DFT results

the YFCl + Cl channel of gas-phase YFCl<sub>2</sub> dissociation was studied in PBE0-D3(BJ)//ωB97X-D3(BJ) (remark: not checked against measurements), where its bond dissociation energy at 0 K equals 5.22 eV.

the gas-phase dissociation O2 → O + O (parent molecule: oxygen) was studied in ωB97M-V//ωB97X-D3(BJ) (remark: not checked against measurements), where its bond dissociation energy at 0 K equals 5.21 eV.

Within r²SCAN-D4//ωB97X-D3(BJ), the WF + H channel of gas-phase WHF dissociation (remark: not checked against measurements) is found to have a bond dissociation energy at 0 K of 3.05 eV.

the unimolecular gas-phase decomposition of WO(NH<sub>2</sub>)<sub>2</sub> to WO(NH<sub>2</sub>) + NH<sub>2</sub> was studied in ωB97M-V//ωB97X-D3(BJ) (remark: not checked against measurements), where its bond dissociation energy at 0 K equals 4.66 eV.

Within r²SCAN-D4//ωB97X-D3(BJ), the WH + O channel of gas-phase W(O)H dissociation (remark: not checked against measurements) is found to have a bond dissociation energy at 0 K of 7.22 eV.

the gas-phase dissociation Rh(Me-amd)(CO) → Rh(Me-amd) + CO (Me-amd: N,N'-dimethylacetamidinato) was studied in PBE0-D3(BJ)//ωB97X-D3(BJ) (remark: not checked against measurements; a ground state's spin is unsure), where its bond dissociation energy at 0 K equals 2.55 eV.

the gas-phase dissociation Si(nPr)(OMe)3 → Si(OMe)3 + nPr was studied in PBE0-D3(BJ)//ωB97X-D3(BJ) (remark: not checked against measurements), where its bond dissociation energy at 0 K equals 3.82 eV.

the gas-phase dissociation C3H6 → CH3CHCH + H (parent molecule: propene) was studied in r²SCAN-D4//ωB97X-D3(BJ) (remark: not checked against measurements), where its bond dissociation energy at 0 K equals 4.51 eV.

the PbF + F channel of gas-phase PbF<sub>2</sub> dissociation was studied in CCSD(T)//ωB97X-D3(BJ) (remark: not checked against measurements), where its bond dissociation energy at 0 K equals 4.48 eV.

Within ωB97M-V//ωB97X-D3(BJ), the gas-phase dissociation Se(vinyl)Cl → Se(vinyl) + Cl (remark: not checked against measurements) is found to have a bond dissociation energy at 0 K of 2.53 eV.

Within ωB97M-V//ωB97X-D3(BJ), the SO(OH) + O channel of gas-phase SO<sub>2</sub>(OH) dissociation (remark: not checked against measurements) is found to have a bond dissociation energy at 0 K of 3.71 eV.

Within B2GP-PLYP-D3(BJ)//ωB97X-D3(BJ), the gas-phase dissociation HfCl3(NHtBu) → HfCl3 + NHtBu (remark: not checked against measurements) is found to have a bond dissociation energy at 0 K of 4.66 eV.

the gas-phase dissociation iPrCp → C8H10 (SMILES CC(C)C1=CC=C[C]1) + H (parent molecule: isopropylcyclopentadienyl radical) was studied in CCSD(T)//ωB97X-D3(BJ) (remark: not checked against measurements), where its bond dissociation energy at 0 K equals 4.84 eV.

the gas-phase dissociation SiMe3(CH2Ph) → SiMe3 + CH2Ph was studied in r²SCAN-D4//ωB97X-D3(BJ) (remark: not checked against measurements), where its bond dissociation energy at 0 K equals 3.09 eV.

the GeHBr<sub>2</sub> + Br channel of gas-phase GeHBr<sub>3</sub> dissociation was studied in r²SCAN-D4//ωB97X-D3(BJ) (remark: not checked against measurements), where its bond dissociation energy at 0 K equals 3.23 eV.

gas-phase AlCl2Br fragmenting into AlCl2 and atomic bromine was studied in PBE0-D3(BJ)//ωB97X-D3(BJ) (remark: not checked against measurements), where its bond dissociation energy at 0 K equals 4.14 eV.

the gas-phase dissociation ZnCl(OPh) → ZnCl + OPh was studied in r²SCAN-D4//ωB97X-D3(BJ) (remark: not checked against measurements), where its bond dissociation energy at 0 K equals 2.74 eV.

Within ωB97M-V//ωB97X-D3(BJ), the unimolecular gas-phase decomposition of W(CO)<sub>4</sub>(NH<sub>3</sub>) to W(CO)<sub>4</sub> + NH<sub>3</sub> (remark: not checked against measurements) is found to have a bond dissociation energy at 0 K of 1.51 eV.

the gas-phase dissociation BMe2Et → BMe2 + C2H5 was studied in ωB97M-V//ωB97X-D3(BJ) (remark: not checked against measurements), where its bond dissociation energy at 0 K equals 4.31 eV.

the Nb(SiH<sub>3</sub>)F<sub>3</sub> + F channel of gas-phase Nb(SiH<sub>3</sub>)F<sub>4</sub> dissociation was studied in PBE0-D3(BJ)//ωB97X-D3(BJ) (remark: not checked against measurements), where its bond dissociation energy at 0 K equals 5.11 eV.

Within B2GP-PLYP-D3(BJ)//ωB97X-D3(BJ), the gas-phase dissociation Hf(NMe2)2(OH)2 → Hf(NMe2)(OH)2 + NMe2 (remark: not checked against measurements) is found to have a bond dissociation energy at 0 K of 4.03 eV.

the gas-phase dissociation SiCl(NMe2)3 → SiCl(NMe2)2 + NMe2 was studied in B2GP-PLYP-D3(BJ)//ωB97X-D3(BJ) (remark: not checked against measurements), where its bond dissociation energy at 0 K equals 4.19 eV.

the gas-phase dissociation GaMe2(OH2) → GaMe2 + H2O was studied in r²SCAN-D4//ωB97X-D3(BJ) (remark: not checked against measurements), where its bond dissociation energy at 0 K equals 0.33 eV.

the gas-phase dissociation SnCl3(StBu) → SnCl2(StBu) + Cl was studied in r²SCAN-D4//ωB97X-D3(BJ) (remark: not checked against measurements), where its bond dissociation energy at 0 K equals 3.51 eV.

the ZrHCl<sub>2</sub> + Cl channel of gas-phase ZrHCl<sub>3</sub> dissociation was studied in r²SCAN-D4//ωB97X-D3(BJ) (remark: not checked against measurements), where its bond dissociation energy at 0 K equals 5.14 eV.

the gas-phase dissociation ScHEt2 → ScHEt + C2H5 was studied in CCSD(T)//ωB97X-D3(BJ) (remark: not checked against measurements), where its bond dissociation energy at 0 K equals 3.03 eV.

Within B2GP-PLYP-D3(BJ)//ωB97X-D3(BJ), the unimolecular gas-phase decomposition of InCl<sub>2</sub>(OSiH<sub>3</sub>) to InCl<sub>2</sub> + SiH<sub>3</sub>O (remark: not checked against measurements) is found to have a bond dissociation energy at 0 K of 3.73 eV.

the SbCl + Cl channel of gas-phase SbCl<sub>2</sub> dissociation was studied in r²SCAN-D4//ωB97X-D3(BJ) (remark: not checked against measurements), where its bond dissociation energy at 0 K equals 3.27 eV.

Within ωB97M-V//ωB97X-D3(BJ), the gas-phase dissociation CuCl(thf) → CuCl + THF (thf: tetrahydrofuran) (remark: not checked against measurements) is found to have a bond dissociation energy at 0 K of 1.39 eV.

the Pt + H dissociation channel of the isolated PtH molecule was studied in r²SCAN-D4//ωB97X-D3(BJ) (remark: not checked against measurements; a ground state's spin is unsure), where its bond dissociation energy at 0 K equals 3.53 eV.

Within B2GP-PLYP-D3(BJ)//ωB97X-D3(BJ), the gas-phase dissociation CHF=CH → CHF + CH (parent molecule: 2-fluorovinyl radical) (remark: not checked against measurements) is found to have a bond dissociation energy at 0 K of 6.44 eV.

the gas-phase dissociation Mg(NMe2)2 → Mg(NMe2) + NMe2 was studied in r²SCAN-D4//ωB97X-D3(BJ) (remark: not checked against measurements), where its bond dissociation energy at 0 K equals 2.54 eV.